First-principles data

Within B3LYP-D4/C-PCM, the third transition state in the aqueous cleavage of the Ti-O bond of TiF3-OSi(OH)3 (a cluster model of a silicate of Ti) by H2O2 (keeping its O-O bond) (3 further explicit waters, etchant at 1 mol/L, a path on which the metal first binds the new group; at this point: H transfer) is found to have a Ti-O distance (bond to the leaving group) of 2.071 Å and a magnitude of the imaginary frequency of 572 cm-1. the second transition state in the aqueous cleavage of the Ti-O bond of Ti(OH)3-OTi(OH)3 (a cluster model of TiO2) by H3PO4 (4 further explicit waters, etchant at 1 mol/L, a path on which the metal first binds the new group; at this point: Ti-O breaks) was studied in B3LYP-D4/C-PCM, where its Ti-O distance (bond to the leaving group) equals 2.477 Å and its magnitude of the imaginary frequency equals 190 cm-1. Within B3LYP-D4/C-PCM, the second intermediate in the aqueous cleavage of the Ti-O bond of Ti(OH)3-OSi(OH)3 (a cluster model of a silicate of Ti) by HF with H3O⁺ (3 further explicit waters, etchant at 1 mol/L, its parts already together, a path on which the metal first binds the new group; at this point: with the bond whole and a new group other than water on the metal) is found to have a Ti-O distance (bond to the leaving group) of 2.459 Å and an angle between the new bond and the bond to the leaving group of 82 degrees. the reaction of Ti(OH)I₃ with H₂O to form Ti(OH)₂I₂ and HI in the gas phase was studied in ωB97X-D3(BJ), where its Ti-O distance (new bond in the first product) equals 1.76 Å, its Ti-O Mayer bond order (new bond in the first product) equals 1.17, its Hirshfeld charge on the Ti in the first product equals 0.46 e, its H-I distance (new bond in the second product) equals 1.61 Å and its H-I Mayer bond order (new bond in the second product) equals 0.99. the fourth intermediate in the aqueous cleavage of the Ti-O bond of Ti(OSiH3)2(OH)-OSiH3 (a cluster model of a silicate of Ti) by H2O2 (keeping its O-O bond) (3 further explicit waters, etchant at 1 mol/L, a path on which the metal first binds the new group; at this point: with the bond whole and a new group other than water on the metal) was studied in B3LYP-D4/C-PCM, where its Ti-O distance (bond to the leaving group) equals 1.884 Å.